First-principles data

the gas-phase dissociative electron attachment e⁻ + tBuBr → tBu + Br⁻ (parent molecule: tert-butyl bromide) was studied in ωB97M-V//ωB97X-D3(BJ) (remark: not checked against measurements), where its 0 K thermochemical limit for the reaction equals -0.34 eV. the gas-phase ion-pair formation e⁻ + C3H8 → nPr⁺ (rearranged) + H⁻ + e⁻ (parent molecule: propane) was studied in B2GP-PLYP-D3(BJ)//ωB97X-D3(BJ) (remark: not checked against measurements), where its 0 K thermochemical limit for the reaction equals 10.88 eV. Within B2GP-PLYP-D3(BJ)//ωB97X-D3(BJ), the gas-phase ion-pair formation e⁻ + AuS → Au⁺ + S⁻ + e⁻ (remark: not checked against measurements; includes a large, rough spin-orbit shift) is found to have a 0 K thermochemical limit for the reaction of 9.88 eV. the gas-phase dissociative electron attachment e⁻ + AlH2I → AlH2 + I⁻ was studied in PBE0-D3(BJ)//ωB97X-D3(BJ) (remark: not checked against measurements), where its 0 K thermochemical limit for the reaction equals 0.59 eV. Within CCSD(T)//ωB97X-D3(BJ), the gas-phase dissociative ionization e⁻ + BaMe2 → BaMe⁺ + CH3 + 2 e⁻ (remark: not checked against measurements) is found to have a 0 K thermochemical limit for the reaction of 6.67 eV. the gas-phase dissociative electron attachment e⁻ + nPrSH → nPr⁻ + SH (parent molecule: 1-propanethiol) was studied in B2GP-PLYP-D3(BJ)//ωB97X-D3(BJ) (remark: not checked against measurements), where its 0 K thermochemical limit for the reaction equals 3.18 eV. Within ωB97M-V//ωB97X-D3(BJ), the gas-phase dissociative electron attachment e⁻ + PCl2(SMe) → PCl(SMe) + Cl⁻ (remark: not checked against measurements) is found to have a 0 K thermochemical limit for the reaction of -0.22 eV. the gas-phase EI fragmentation pathway TiF3 + e⁻ → TiF2 + F⁺ + 2e⁻ was studied in PBE0-D3(BJ)//ωB97X-D3(BJ) (remark: not checked against measurements), where its 0 K thermochemical limit for the reaction equals 23.64 eV. Within r2SCAN-D4//ωB97X-D3(BJ), the gas-phase dissociative electron attachment e⁻ + SiMe3Br → SiMe2Br⁻ + CH3 (remark: not checked against measurements) is found to have a 0 K thermochemical limit for the reaction of 2.16 eV. the gas-phase EI fragmentation pathway SnClI2 + e⁻ → SnClI + I⁺ + 2e⁻ was studied in r2SCAN-D4//ωB97X-D3(BJ) (remark: not checked against measurements), where its 0 K thermochemical limit for the reaction equals 11.46 eV. Within B2GP-PLYP-D3(BJ)//ωB97X-D3(BJ), the formation of the NH3⁺/BCl2⁻ ion pair in electron collisions with free BCl2(NH3) molecules (remark: not checked against measurements) is found to have a 0 K thermochemical limit for the reaction of 9.87 eV. Within PBE0-D3(BJ)//ωB97X-D3(BJ), the gas-phase dissociative ionization e⁻ + GeMe2(OMe)2 → GeMe2(OMe)⁺ + OCH3 + 2 e⁻ (remark: not checked against measurements) is found to have a 0 K thermochemical limit for the reaction of 10.14 eV. Within B2GP-PLYP-D3(BJ)//ωB97X-D3(BJ), dissociative electron capture by CH3CF=CH2 in the gas phase to give CH2CFCH2⁻ and atomic hydrogen (parent molecule: 2-fluoropropene) (remark: not checked against measurements) is found to have a 0 K thermochemical limit for the reaction of 2.87 eV. Within ωB97M-V//ωB97X-D3(BJ), the gas-phase EI fragmentation pathway PtH2 + e⁻ → PtH + H⁺ + 2e⁻ (remark: not checked against measurements; unsure, as CCSD(T) disagrees; includes a large, rough spin-orbit shift) is found to have a 0 K thermochemical limit for the reaction of 16.32 eV. Within CCSD(T)//ωB97X-D3(BJ), the gas-phase ion-pair formation e⁻ + LuCl2 → LuCl⁺ + Cl⁻ + e⁻ (remark: not checked against measurements) is found to have a 0 K thermochemical limit for the reaction of 7.94 eV. Within PBE0-D3(BJ)//ωB97X-D3(BJ), the gas-phase dissociative ionization e⁻ + n-C3F7I → CF3CF2CFI + F⁺ + 2 e⁻ (parent molecule: heptafluoro-1-iodopropane) is found to have a 0 K thermochemical limit for the reaction of 22.07 eV. Within ωB97M-V//ωB97X-D3(BJ), the gas-phase dissociative electron attachment e⁻ + Ir(SiH3) → Ir⁻ + SiH3 (remark: not checked against measurements) is found to have a 0 K thermochemical limit for the reaction of 1.64 eV. the gas-phase dissociative electron attachment e⁻ + VO(OMe) → VO + OCH3⁻ was studied in ωB97M-V//ωB97X-D3(BJ) (remark: not checked against measurements), where its 0 K thermochemical limit for the reaction equals 2.55 eV. Within r2SCAN-D4//ωB97X-D3(BJ), the gas-phase dissociative electron attachment e⁻ + Ta(OEt)3 → Ta(OEt)2⁻ + OEt (remark: not checked against measurements; a ground state's spin is unsure; a structure keeps a stray imaginary mode) is found to have a 0 K thermochemical limit for the reaction of 4.42 eV. Within B2GP-PLYP-D3(BJ)//ωB97X-D3(BJ), the gas-phase dissociative ionization e⁻ + AlH2(vinyl) → AlH(vinyl)⁺ + H + 2 e⁻ (remark: not checked against measurements) is found to have a 0 K thermochemical limit for the reaction of 10.14 eV. Within B2GP-PLYP-D3(BJ)//ωB97X-D3(BJ), the gas-phase dissociative electron attachment e⁻ + RuCp(allyl) → Ru(allyl) + Cp⁻ (remark: not checked against measurements) is found to have a 0 K thermochemical limit for the reaction of 2.82 eV. the gas-phase dissociative ionization e⁻ + Fe(chd)(CO)2 → Fe(chd)(CO) + CO⁺ + 2 e⁻ (chd: 1,3-cyclohexadiene) was studied in PBE0-D3(BJ)//ωB97X-D3(BJ) (remark: not checked against measurements; the double hybrid and the other functionals disagree; a ground state's spin is unsure), where its 0 K thermochemical limit for the reaction equals 15.11 eV. the gas-phase dissociative ionization e⁻ + GaMe2(nBu) → GaMe(nBu)⁺ + CH3 + 2 e⁻ was studied in PBE0-D3(BJ)//ωB97X-D3(BJ) (remark: not checked against measurements), where its 0 K thermochemical limit for the reaction equals 8.66 eV. the gas-phase dissociative electron attachment e⁻ + LaMeCl2 → LaMeCl + Cl⁻ was studied in CCSD(T)//ωB97X-D3(BJ) (remark: not checked against measurements), where its 0 K thermochemical limit for the reaction equals 1.73 eV.